SCAN+rVV10 predicts that LiZrPtGa in No. 216 (+3% biaxial strain in the (001) plane) has a computed smallest direct gap of 1.899 eV.
SevenNet-l3i5 (machine-learned potential) gives Bi$_4$O$_7$ in No. 2 (-1.5% biaxial strain in the (100) plane) an energy relative to the unstrained cell of 3.619 meV/atom and a mean in-plane stress, positive in tension of -2.490 GPa.
r2SCAN meta-GGA predicts that YZrIr$_2$Al in No. 119 has a lowest optical phonon at the zone centre (negative if imaginary) of 85.34 cm⁻¹.
GGA-PBEsol gives L21 ScCu$_2$In an electron-phonon coupling constant λ of 0.288 and an electrons' mean free path at 300 K of 9.865 nm.
GGA-PBEsol predicts that Hg2SSe in I-42d has an elastic constant C44 of 23.20 GPa, a Poisson's ratio (Hill average) of 0.376, a longitudinal speed of sound in a polycrystal of 3.110 km/s, a transverse speed of sound in a polycrystal of 1.386 km/s and an elastic Debye temperature of 154.8 K.
HISS+SOC gives SrLaAg$_2$Ga$_2$ in No. 164 a volume of 25.5 Å³ per atom.
r2SCAN meta-GGA gives Al$_3$GaSb$_2$Bi$_2$ in No. 42 (remark: doubtful) an electron effective mass of 0.11 electron masses.
GGA-PBEsol gives SnSi$_7$ in No. 160 (on the lattice of GeSi7) a computed band gap of 0.00 eV.
r2SCAN meta-GGA predicts that Zn2SeTe in R-3m (on the lattice of Sn2SeTe) has a mean distance to the nearest neighbour of 2.796 Å and a mean distance from the Zn site to its 6 nearest neighbours of 3.139 Å.
PET-MAD-S 1.6 (machine-learned potential) gives monoclinic Zn2Sn3SeSTe3 in Cm a formation energy of -0.40 eV per atom.
GGA-PBEsol predicts that AlNbO4 in F-43m has a lowest optical phonon at the zone centre (negative if imaginary) of 49.31 cm⁻¹.
BEEF-vdW predicts that LiBeAs in No. 186 (remark: doubtful: the result may have an error that comes from the set-up or the analysis) has a lowest optical phonon at the zone centre (negative if imaginary) of 100.5 cm⁻¹.
r2SCAN meta-GGA gives LaScNiCu in Amm2 (on the lattice of LaYNiCu) a density of states within about 0.2 eV of the Fermi level of 0.870 states/eV per atom, a Drude plasma energy (mean over directions) of 3.489 eV and a resistivity times mean free path, ρλ (mean over directions) of 15.12 10⁻¹⁶ Ω m².
r2SCAN meta-GGA predicts that In3GaAlAs5 in R3m (remark: without LO-TO splitting) has a highest zone-center phonon of 365 cm⁻¹.
GGA-PBEsol gives Ni2In-type SrF$_2$ an energy relative to the fluorite structure of 152.1 meV/atom.
vdW-DF-cx predicts that La$_2$AuZn$_3$ in No. 25 has a density of states within about 0.4 eV of the Fermi level of 0.885 states/eV per atom.